Cl on O's site in amorphous In-Ga-Zn oxide (In:Ga:Zn = 2:1:2), charge +1, as a chloride ion, with Cl bonded to Zn at 2.27 Å, In at 2.62 Å, In at 2.69 Å / r²SCAN (remark: a learned potential made the glass) / highest harmonic wavenumber of the defect's atoms, with the host held: 295 cm-1 / Bader charge of that Cl: -0.66 e